PbGdFeTiO6 in P21 by r2SCAN meta-GGA => ρ 7.84 g/cm^3, ΔE vs. competing phases 30 meV atom⁻¹, cohesive energy E_c 5.94 eV atom⁻¹
monoclinic VWP4 in Cm by r2SCAN meta-GGA => ρ 6.97 g/cm^3, ΔE vs. competing phases 9 meV atom⁻¹, cohesive energy E_c 4.90 eV atom⁻¹, DOS at the Fermi level 0.31 per eV per atom
tetragonal DyFe2Co9 in P4/mbm by r2SCAN meta-GGA => ρ 8.96 g/cm^3, ΔE vs. competing phases 55 meV atom⁻¹, DOS at the Fermi level 0.90 per eV per atom
Sc5Se4S2 in C2/m by r2SCAN meta-GGA => ρ 4.37 g/cm^3, ΔE vs. competing phases 2 meV atom⁻¹, cohesive energy E_c 5.32 eV atom⁻¹, DOS at the Fermi level 0.43 per eV per atom
tetragonal CaDy3Ni6P6O2 in P4mm by r2SCAN meta-GGA => ρ 7.09 g/cm^3, ΔE vs. competing phases 15 meV atom⁻¹, DOS at the Fermi level 0.40 per eV per atom
cubic ZnTeSe2 in I-43m by r2SCAN meta-GGA => ρ 4.68 g/cm^3, ΔE vs. competing phases 110 meV atom⁻¹, cohesive energy E_c 2.52 eV atom⁻¹
tetragonal LiBe2InTe4 in I-4 by r2SCAN+rVV10 => ρ 5.04 g/cm^3, ΔE vs. competing phases 24 meV atom⁻¹, cohesive energy E_c 3.34 eV atom⁻¹
triclinic PdSi4O9N2 in P-1 by r2SCAN+rVV10 => ρ 2.93 g/cm^3, ΔE vs. competing phases 125 meV atom⁻¹, cohesive energy E_c 5.93 eV atom⁻¹
SiS2F12 in Pnnm by r2SCAN+rVV10 => ρ 2.71 g/cm^3, ΔE vs. competing phases 2 meV atom⁻¹, cohesive energy E_c 3.75 eV atom⁻¹
trigonal Cd2GaAsS2 in P3m1 by r2SCAN+rVV10 => ρ 4.98 g/cm^3, ΔE vs. competing phases 15 meV atom⁻¹, cohesive energy E_c 3.14 eV atom⁻¹
monoclinic LiBa2AlS4 in P2_1/m by r2SCAN meta-GGA => ρ 3.63 g/cm^3, ΔE vs. competing phases -17 meV atom⁻¹, cohesive energy E_c 4.62 eV atom⁻¹
orthorhombic Ta8MoGa2Sn in Cccm by DFT (PBEsol) => ρ 14.58 g/cm^3, ΔE vs. competing phases 105 meV atom⁻¹, DOS at the Fermi level 1.31 per eV per atom